## Ba$_{3}$Cd$_{2}$Sb$_{4}$ in C2/m
r2SCAN + spin-orbit coupling results
remark: The undoped crystal's own electrons and holes change the coefficient by 10 μV/K or more up to 10²⁰ per cm³ at 300 K, up to 10²⁰ at 600 K and up to 10²¹ at 900 K, and the second set's often at heavier doping and lower temperature too. Those values, of which some even have their sign reversed, hang on the overlap, and on giving electrons and holes the same relaxation time. r2SCAN can close a real gap. HSE06 gives these bands no gap
intrinsic σ/τ at 300 K: 17 ×10¹⁸ per Ω m s
intrinsic σ/τ at 600 K: 21 ×10¹⁸ per Ω m s
intrinsic σ/τ at 900 K: 25 ×10¹⁸ per Ω m s

## ErH3 in P-3c1
hybrid DFT (HSE06) results
intrinsic σ/τ along the a axis at 300 K: 0.048 ×10¹⁸ per Ω m s
intrinsic σ/τ along the a axis at 600 K: 0.53 ×10¹⁸ per Ω m s
intrinsic σ/τ along the a axis at 900 K: 1.5 ×10¹⁸ per Ω m s
undoped conductivity σ along lattice vector c divided by scattering time τ at 300 K: 0.050 ×10¹⁸ per Ω m s
undoped conductivity σ along lattice vector c divided by scattering time τ at 600 K: 0.54 ×10¹⁸ per Ω m s
undoped conductivity σ along lattice vector c divided by scattering time τ at 900 K: 1.5 ×10¹⁸ per Ω m s

## tetragonal AISe
r2SCAN + spin-orbit coupling results
remark: The undoped crystal's own electrons and holes change the coefficient by 10 μV/K or more up to 10¹⁸ per cm³ at 600 K and up to 10¹⁹ at 900 K, and the second set's often at heavier doping and lower temperature too. Those values, of which some even have their sign reversed, hang on the gap, and on giving electrons and holes the same relaxation time. r2SCAN usually makes a gap too narrow. HSE06 gives these bands a gap of 0.90 eV
intrinsic σ/τ at 300 K: 0.00075 ×10¹⁸ per Ω m s
intrinsic σ/τ at 600 K: 0.084 ×10¹⁸ per Ω m s
intrinsic σ/τ at 900 K: 0.52 ×10¹⁸ per Ω m s

## CaMg$_{2}$P$_{2}$ in P-3m1
r2SCAN + spin-orbit coupling results
intrinsic σ/τ at 900 K: 0.00020 ×10¹⁸ per Ω m s

## Au₂TeS in Cm
r2SCAN + spin-orbit coupling results
remark: The undoped crystal's own electrons and holes change the coefficient by 10 μV/K or more up to 10²⁰ per cm³ at 300 K, up to 10²¹ at 600 K and up to 10²¹ at 900 K, and the second set's often at heavier doping and lower temperature too. Those values, of which some even have their sign reversed, hang on the overlap, and on giving electrons and holes the same relaxation time. r2SCAN can close a real gap. HSE06 gives these bands no gap
intrinsic conductivity per unit relaxation time (σ/τ) along the best-conducting principal axis at T = 300 K: 33 ×10¹⁸ per Ω m s
intrinsic conductivity per unit relaxation time (σ/τ) along the best-conducting principal axis at T = 600 K: 40 ×10¹⁸ per Ω m s
intrinsic conductivity per unit relaxation time (σ/τ) along the best-conducting principal axis at T = 900 K: 48 ×10¹⁸ per Ω m s
intrinsic conductivity per relaxation time σ/τ at 300 K along the second most conductive axis: 30 ×10¹⁸ per Ω m s
intrinsic conductivity per relaxation time σ/τ at 600 K along the second most conductive axis: 37 ×10¹⁸ per Ω m s
intrinsic conductivity per relaxation time σ/τ at 900 K along the second most conductive axis: 45 ×10¹⁸ per Ω m s

## TmAgTe2 in P-421m
hybrid DFT (HSE06) results
intrinsic σ/τ at 900 K: 0.0010 ×10¹⁸ per Ω m s

## Ti$_{2}$Ni$_{2}$AlSb in I-42d
r2SCAN + spin-orbit coupling results
remark: The undoped crystal's own electrons and holes change the coefficient by 10 μV/K or more up to 10¹⁹ per cm³ at 600 K and up to 10²⁰ at 900 K, and the second set's often at heavier doping and lower temperature too. Those values, of which some even have their sign reversed, hang on the gap, and on giving electrons and holes the same relaxation time. HSE06 gives these bands a gap of 0.79 eV
intrinsic σ/τ at 600 K: 0.029 ×10¹⁸ per Ω m s
intrinsic σ/τ at 900 K: 0.45 ×10¹⁸ per Ω m s

## BaSr$_{3}$Bi$_{2}$O in I4mm
r2SCAN + spin-orbit coupling results
remark: The undoped crystal's own electrons and holes change the coefficient by 10 μV/K or more up to 10¹⁹ per cm³ at 900 K, and the second set's often at heavier doping and lower temperature too. Those values hang on the gap, and on giving electrons and holes the same relaxation time. r2SCAN usually makes a gap too narrow. HSE06 gives these bands a gap of 0.68 eV
intrinsic σ/τ at 300 K: 3.3e-05 ×10¹⁸ per Ω m s
intrinsic σ/τ at 600 K: 0.017 ×10¹⁸ per Ω m s
intrinsic σ/τ at 900 K: 0.17 ×10¹⁸ per Ω m s